DFT results

crystal & symmetry & system & theory & remark & result & experiment \\
\hline
hexagonal Fe$_{3}$Ni intermetallic & P6$_{3}$/mmc & (0001) slab & r²SCAN & - & workfunction 5.02 eV & - \\
BiSeO2 & P-1 & - & r2SCAN+rVV10 & - & ρ 7.58 g/cm3; energy relative to the most stable decomposition products 58 meV per atom; atomization energy per atom 3.75 eV atom⁻¹ & - \\
orthorhombic SrRh$_{2}$Se$_{4}$ (strontium rhodium selenide) & Pnma & - & r2SCAN+rVV10 & - & theoretical E$_{g}$^dir 0.61 eV & - \\
triclinic ScSbF$_{6}$ & P1 & - & r2SCAN+rVV10 & - & mean atomic volume 15.6 Å3/atom & - \\
orthorhombic Zn$_{4}$SnO$_{5}$ (zinc tin oxide) & Pbca & - & r2SCAN+rVV10 & - & theoretical E$_{g}$^dir 1.45 eV & - \\
monoclinic Rh$_{3}$Te$_{8}$ (rhodium telluride) & P2/m & - & r²SCAN & - & mean atomic volume 25.8 Å3/atom & - \\
orthorhombic Ba$_{6}$Si (barium silicide) & Pbcm & - & r²SCAN & - & net magnetic moment μ 0.07 μB per atom & - \\
monoclinic Pt$_{2}$In$_{2}$Te$_{5}$ (platinum indium telluride) & P2/m & - & r2SCAN+rVV10 & - & formation energy from the elements -0.34 eV atom⁻¹ & - \\
tetragonal Pt$_{2}$TiGe (platinum titanium germanide) & I4/mmm & - & r²SCAN & - & net magnetic moment μ 0.00 μB per atom & - \\
orthorhombic V$_{3}$ZnN (vanadium zinc nitride) & Cmcm & - & r²SCAN & - & maximum local moment m$_{max}$ 0.70 μ_B; μ_0M_s 0.00 T; absolute value of the spin polarization at E$_{F}$ 0.00 %; energy of the lowest non-ferromagnetic order relative to the ferromagnetic state -8 meV per magnetic atom & - \\
monoclinic V$_{2}$WO$_{7}$ (vanadium tungsten oxide) & P2$_{1}$/c & - & r2SCAN+U+rVV10 & - & ρ 6.25 g/cm3; energy relative to the most stable decomposition products 40 meV per atom & V2WO7 (monoclinic, C2): density = 5.41 g/cm³ (directly measured, not X-ray) \\
hexagonal Ag$_{3}$Ni$_{2}$O$_{6}$ (silver nickel oxide) & P6$_{3}$/mcm & - & r²SCAN & - & ρ 6.97 g/cm3; energy relative to the most stable decomposition products 127 meV per atom; atomization energy per atom 3.67 eV atom⁻¹; density of states at the Fermi energy 0.50 per eV per atom & - \\
Sc3AlN4 & Pmn21 & - & r²SCAN & - & formation energy from the elements -2.00 eV atom⁻¹ & - \\
ZrTi2Ru & F-43m & - & r²SCAN & - & ρ 6.96 g/cm3; energy relative to the most stable decomposition products 142 meV per atom; atomization energy per atom 5.63 eV atom⁻¹; density of states at the Fermi energy 0.74 per eV per atom & - \\
orthorhombic RbRaAs (rubidium radium arsenide) & Pnma & - & r²SCAN & - & mean atomic volume 41.7 Å3/atom & - \\
cubic ordered Rb$_{0.875}$Na$_{0.125}$Ge$_{0.75}$Si$_{0.25}$ & Pa-3 & - & r²SCAN & - & ρ 3.25 g/cm3; energy relative to the most stable decomposition products -1 meV per atom; atomization energy per atom 2.68 eV atom⁻¹ & - \\
Ni2Pd2Cu & I4/mmm & - & r²SCAN & - & maximum local moment m$_{max}$ 0.89 μ_B; μ_0M_s 0.36 T; absolute value of the spin polarization at E$_{F}$ 46 %; energy of the lowest non-ferromagnetic order relative to the ferromagnetic state 4.9 meV per magnetic atom & - \\
hexagonal UTi intermetallic & P6/mmm & - & r²SCAN & - & maximum local moment m$_{max}$ 0.38 μ_B; μ_0M_s 0.04 T; absolute value of the spin polarization at E$_{F}$ 13 % & - \\
cubic Pb$_{4}$Ni$_{4}$O$_{13}$ (lead nickel oxide) & F-43m & - & r²SCAN & - & formation energy from the elements -0.94 eV atom⁻¹ & - \\
cubic Mn$_{3}$Te$_{4}$ (manganese telluride) & P-43m & - & r²SCAN & - & net magnetic moment μ 1.86 μB per atom & - \\
Cu2CoSe3 & I4/mmm & - & r2SCAN+rVV10 & - & mean atomic volume 17.6 Å3/atom & - \\
La2Co2In & Cmmm & - & r²SCAN & - & formation energy from the elements -0.24 eV atom⁻¹ & - \\
cubic Cd$_{4}$P$_{2}$I$_{3}$ & Pa-3 & - & HSE06 under pressure (with r2SCAN's cells and pressures) & - & dE_g/d ln V of the lowest direct gap (HSE06) -3.06 eV & - \\
monoclinic Ba$_{3}$ScInN$_{4}$ (barium scandium indium nitride) & P2$_{1}$/m & - & r²SCAN & - & maximum local moment m$_{max}$ 0.26 μ_B; μ_0M_s 0.00 T; absolute value of the spin polarization at E$_{F}$ 0.00 %; energy of the lowest non-ferromagnetic order relative to the ferromagnetic state -50 meV per magnetic atom & - \\
orthorhombic LiTaNb$_{2}$N$_{4}$ (lithium tantalum niobium nitride) & Pnn2 & - & r²SCAN & without spin-orbit coupling & theoretical bandgap energy 0.00 eV & - \\
AgSbSe & P21/c & (001) surface & r²SCAN & - & ionisation energy 4.76 eV & - \\
orthorhombic LiMgVO$_{4}$ (lithium magnesium vanadium oxide) & Cmcm & - & r2SCAN+rVV10 & - & G 62 GPa; modulus of elasticity 156 GPa & - \\
triclinic Cu$_{3}$GaO$_{3}$ (copper gallium oxide) & P1 & - & r²SCAN & - & mean atomic volume 10.8 Å3/atom & - \\
monoclinic Sc$_{2}$WO$_{5}$ (scandium tungsten oxide) & C2/m & - & r²SCAN & - & ρ 6.49 g/cm3; energy relative to the most stable decomposition products 32 meV per atom; atomization energy per atom 6.96 eV atom⁻¹ & - \\
triclinic B$_{13}$As$_{3}$ & P1 & - & r2SCAN+rVV10 & - & mean atomic volume 9.9 Å3/atom & - \\
orthorhombic YPdRuO$_{5}$ (yttrium palladium ruthenium oxide) & Pnnm & - & r²SCAN & - & mean atomic volume 12.0 Å3/atom & - \\
hexagonal Nb$_{5}$B$_{3}$ (niobium boride) & P6$_{3}$/mmc & - & r²SCAN & - & mean atomic volume 14.3 Å3/atom & - \\